With PBE0, we obtain for Sr$_{2}$GaNbO$_{6}$ (Fm$\bar{3}$m, cubic) a net magnetization of 0.0 μB per atom.

Calculations on RaHfSe$_{3}$ (P6$_{3}$/mmc, hexagonal) with r2SCAN+rVV10 yield a net magnetization of 0.0 μB per atom.

Calculations on CaPt$_{6}$O$_{8}$ (Pm$\bar{3}$, cubic) with SCAN yield a net magnetization of 0.0 μB per atom.

Calculations on YIrN2 (R-3m) with DFT-r2SCAN yield a net magnetization of 0.0 μB per atom.

With r2SCAN+rVV10, we obtain for SiO(SeO$_{3}$) (Pnma, orthorhombic) a net magnetization of 0.0 μB per atom.

Calculations on MoNOF$_{7}$ (R3m, rhombohedral) with r2SCAN+rVV10 yield a net magnetization of 0.0 μB per atom.

With vdW-DF3-opt2, we obtain for HfTe$_{3}$ (P2$_{1}$/m, monoclinic) a net magnetization of 0.0 μB per atom.

Calculations on Gd$_{3}$Ti$_{4}$SbO$_{14}$ (P2$_{1}$, monoclinic) with r2SCAN+U (remark: the magnetic order is undecided) yield a net magnetization of 0.0 μB per atom.

With r2SCAN+rVV10, we obtain for LiLuMg18Se16S4 (P4/mmm) a net magnetization of 0.0 μB per atom.

With DFT-r2SCAN, we obtain for LiTi2O3 (P4/mmm) (remark: the magnetic order is undecided) a net magnetization of 0.0 μB per atom.

Calculations on LiSeH (P$\bar{3}$m1, trigonal) with r2SCAN+rVV10 yield a net magnetization of 0.0 μB per atom.

With DFT-r2SCAN, we obtain for Ac2Te3S2 (Cmmm) a net magnetization of 0.0 μB per atom.

Calculations on CsNdO$_{2}$ (P6$_{3}$/mmc, hexagonal) with DFT-r2SCAN (remark: 4f moments left out) yield a net magnetization of 0.0 μB per atom.

Calculations on BeIrSbSe2 (Pca21) with r2SCAN+rVV10 yield a net magnetization of 0.0 μB per atom.

Calculations on Ac$_{2}$Cd$_{3}$Al$_{5}$ (P$\bar{4}$m2, tetragonal) with DFT-r2SCAN yield a net magnetization of 0.0 μB per atom.

With r2SCAN+rVV10, we obtain for Nb$_{2}$O$_{3}$F$_{3}$ (C2/c, monoclinic) (remark: the magnetic order is undecided) a net magnetization of 0.0 μB per atom.

With DFT-r2SCAN, we obtain for LaPr6Pd (P-6m2) (remark: 4f moments left out; the magnetic order is undecided) a net magnetization of 0.0 μB per atom.

Calculations on AuNTi3 (Pm-3m, #221) with DFT-PBEsol (remark: the magnetic order is undecided) yield a net magnetization of 0.1 μB per atom.

Calculations on BaLaScZrO$_{6}$ (Pmc2$_{1}$, orthorhombic) with DFT-r2SCAN yield a net magnetization of 0.0 μB per atom.

Calculations on Re$_{3}$ON (P$\bar{3}$m1, trigonal) with DFT-r2SCAN yield a net magnetization of 0.0 μB per atom.

Calculations on As$_{2}$Se$_{3}$ (P2$_{1}$, monoclinic) with r2SCAN+rVV10 yield a net magnetization of 0.0 μB per atom.

With r2SCAN+rVV10, we obtain for In$_{5}$Pb$_{2}$Te$_{2}$ (P4/nmm, tetragonal) a net magnetization of 0.0 μB per atom.

With DFT-r2SCAN, we obtain for Zn$_{2}$PtO$_{4}$ (Cmmm, orthorhombic) a net magnetization of 0.0 μB per atom.

With r2SCAN+rVV10, we obtain for KNaCl$_{2}$ (R$\bar{3}$m, rhombohedral) a net magnetization of 0.0 μB per atom.

Calculations on MgH$_{2}$ (P$\bar{3}$m1, trigonal) with r2SCAN+rVV10 yield a net magnetization of 0.0 μB per atom.

With DFT-r2SCAN, we obtain for Sr$_{2}$InO(OH)$_{3}$ (P3m1, trigonal) a net magnetization of 0.0 μB per atom.

Calculations on (NH4)3PbBiGe2Te4F4 (R3m) with optB86b-vdW yield a net magnetization of 0.0 μB per atom.

With r2SCAN+rVV10, we obtain for SnBi$_{6}$Sb$_{2}$Se (C2, monoclinic) a net magnetization of 0.0 μB per atom.

Calculations on Sc$_{2}$MgB$_{4}$N (R$\bar{3}$m, rhombohedral) with DFT-r2SCAN yield a net magnetization of 0.0 μB per atom.

Calculations on Ca$_{5}$Tm$_{10}$H$_{4}$O$_{10}$F$_{16}$ (P$\bar{3}$m1, trigonal) with DFT-r2SCAN (remark: 4f moments left out) yield a net magnetization of 0.0 μB per atom.

With DFT-r2SCAN, we obtain for Zr3Al2 (P4/mbm) a net magnetization of 0.0 μB per atom.

With DFT-r2SCAN, we obtain for GdCuO$_{3}$ (Pbcm, orthorhombic) a net magnetization of 0.0 μB per atom.